Crystal	Symmetry	Case	Method	Substitution energy [eV]
Mg2NiCu	Fm-3m	iron dopant on a copper site, 1 out of 8	MACE-MPA-0 (machine-learned potential)	1.11